Q: What does r2SCAN+rVV10 give for AsP (P2/m, No. 10)?
A: The As-site V_zz is -13.3 ×10²¹ V/m², the η_Q(As) is 0.08, the As quadrupolar coupling constant C_Q (absolute value) is 99.8 MHz, the highest NQR transition frequency for As is 49.9 MHz, the P-site V_zz is -7.07 ×10²¹ V/m² and the η_Q(P) is 0.03.

Task: estimate the DFT (r2SCAN) result for RhBaN (P4_2/mmc, No. 131).
Answer: N-site V_zz -4.82 ×10²¹ V/m², η_Q(N) 0.00, N quadrupolar coupling constant C_Q (absolute value) 2.38 MHz and highest NQR transition frequency for N 1.79 MHz

Q: What does DFT (r2SCAN) give for Ga7Fe5Y (Imm2, No. 44)?
A: The Y-site V_zz is 3.74 ×10²¹ V/m² and the η_Q(Y) is 0.45.

Q: What does DFT (r2SCAN) give for FeMo3S4 (P-1)?
A: The Fe-site V_zz is -9.25 ×10²¹ V/m² and the η_Q(Fe) is 0.47.

Q: What does DFT (r2SCAN) give for AuGaO2 (P63/mmc)?
A: The Ga-site V_zz is 3.88 ×10²¹ V/m², the η_Q(Ga) is 0.00, the Ga quadrupolar coupling constant C_Q (absolute value) is 16.0 MHz, the highest NQR transition frequency for Ga is 8.01 MHz, the O-site V_zz is 4.31 ×10²¹ V/m² and the η_Q(O) is 0.00.

Task: estimate the DFT (r2SCAN) result for AgBF4 (Pnma, No. 62).
Answer: Ag-site V_zz -2.05 ×10²¹ V/m², η_Q(Ag) 0.63, B-site V_zz -0.15 ×10²¹ V/m², η_Q(B) 0.86, B quadrupolar coupling constant C_Q (absolute value) 0.148 MHz and highest NQR transition frequency for B 0.082 MHz

Task: estimate the DFT (r2SCAN) result for Al8Fe4Ce (I4/mmm, No. 139).
Answer: Fe-site V_zz -2.81 ×10²¹ V/m² and η_Q(Fe) 0.05

Q: What does r2SCAN+rVV10 give for Sr2LaAl2Sb4 (C2/m)?
A: The Sr-site V_zz is 1.07 ×10²¹ V/m², the η_Q(Sr) is 0.23, the Sr quadrupolar coupling constant C_Q (absolute value) is 7.92 MHz, the highest NQR transition frequency for Sr is 1.31 MHz, the La-site V_zz is 6.68 ×10²¹ V/m² and the η_Q(La) is 0.21.

Q: What does DFT (r2SCAN) give for Pt14RhV (P4/mmm, No. 123)?
A: The V-site V_zz is -2.23 ×10²¹ V/m², the η_Q(V) is 0.00, the V quadrupolar coupling constant C_Q (absolute value) is 2.81 MHz, the highest NQR transition frequency for V is 0.602 MHz, the Rh-site V_zz is 1.00 ×10²¹ V/m² and the η_Q(Rh) is 0.00.

Q: What does DFT (r2SCAN) give for NiHfP2 (P4/nmm, No. 129)?
A: The Hf-site V_zz is -2.53 ×10²¹ V/m², the η_Q(Hf) is 0.00, the Hf quadrupolar coupling constant C_Q (absolute value) is 206 MHz, the highest NQR transition frequency for Hf is 44.2 MHz, the Ni-site V_zz is 3.08 ×10²¹ V/m² and the η_Q(Ni) is 0.00.

Q: What does DFT (r2SCAN) give for YPdAsO (P4/nmm)?
A: The Y-site V_zz is 9.16 ×10²¹ V/m², the η_Q(Y) is 0.00, the As-site V_zz is 2.26 ×10²¹ V/m², the η_Q(As) is 0.00, the As quadrupolar coupling constant C_Q (absolute value) is 17.0 MHz and the highest NQR transition frequency for As is 8.52 MHz.